HSEsol predicts that Ag3Zn4Al4 in P-1 has a calculated band gap of 0.0 eV.

HSEsol gives a (001)-oriented surface of TiPt2Zn2 in C2/m, No. 12 (13.3 Å thick) a calculated band gap of 0.0 eV.